DFT results

crystal, symmetry, case, theory, remark, result
antifluorite dimagnesium germanide, Fm3̄m, "+2% equibiaxial strain in (111), other strain components zero", PBEsol, -, "energy relative to the unstrained structure 6.688 meV per atom; average in-plane normal stress (+ tensile, − compressive) 2.455 GPa"
AgSnBi, I4mm, -, rVV10, -, formation energy from the elements 0.07 eV/atom
NaTbO2, R-3m, -, PBEsol+SOC, -, net magnetization 1.48 μ_B/atom
Pb₂CdSnSe₂S₂, Pm, -, r2SCAN, doubtful: the cell may not be fully relaxed, ⟨d_NN⟩ 2.872 Å; d_min(Pb–first shell) 2.908 Å; d_max from Pb to its first coordination shell 3.165 Å
YLuFe₂CGe₂, Cm, -, r2SCAN, -, density 8.102 g/cc; ⟨d_NN⟩ 2.149 Å; cell parameter a 10.57 Å; b-axis length 3.927 Å; lattice constant c 6.722 Å; angle β between the conventional lattice vectors a and c 128.5 degrees
ZnLa₂C₂, I4/mmm, fixed MgLa₂C₂ cell, PBEsol, -, ⟨d_NN⟩ 2.278 Å; mean bond length between the Zn site and its 2 nearest neighbours 2.005 Å
C₂₂H₁₈B₂, P2₁/c, under 4 GPa pressure, vdW-DF2, -, average electron effective mass 1.50 m_e
Rh₃ReAs₄, Pm, -2% (001) biaxial strain, HSE06, -, calculated energy gap 0.00 eV
Mo₂CoPt₂CuAl₂, P4̄m2, fixed Ti₂CoPt₂CuAl₂ cell, r2SCAN, -, ⟨d_NN⟩ 2.637 Å; mean bond length between the Mo site and its 8 nearest neighbours 2.638 Å
Sn₄PbSi₃, Amm2, -, MACE-MPA-0 (machine-learned potential), without LO-TO splitting, highest optical phonon frequency at Γ 316 1/cm
CdAlSbSe, R3m, -, r2SCAN, -, m_h* (harmonic average over directions) 0.209 m_e; Hill shear modulus 23.89 GPa; polycrystalline Young's modulus (Hill) 62.31 GPa; elastic stiffness constant C11 89.01 GPa; elastic stiffness constant C12 35.26 GPa
Na₃Mn₂BiO₆, C2, +1.5% (001) biaxial strain, MACE-MPA-0 (machine-learned potential), -, volume 13.2 Å³ per atom